First-principles data

According to transition-state theory on optB88-vdW//r2SCAN+rVV10, the reaction O-[C4H12NSi]* + HfCp(OMe)3 → O-Hf(C5H5)(OMe)2* + [C4H12NSi]OMe (HfCp(OMe)3 = (cyclopentadienyl)trimethoxohafnium) at a full inhibitor layer of bis(dimethylamino)dimethylsilane (bound by SiMe2(NMe2)2 + H* → SiC4H12N* + C2H7N; 2.1 per nm²), less one molecule per cell, on amorphous SiO2 with 4.1 OH per nm² (1.45 nm² cell, gas at 10 Pa) (remark: not checked against measurements; from a constrained structure, not a true saddle; one patch of a glass that a learned potential made; the reference layer relaxed to a lower form; the slab has a lower form; with estimated vibrations) has a log10(r_net / s⁻¹) per site at 150 °C, competing reactions neglected of -11.5, a log10(r_net / s⁻¹) per site at 250 °C, competing reactions neglected of -10.3 and a log10(r_net / s⁻¹) per site at 350 °C, competing reactions neglected of -9.5.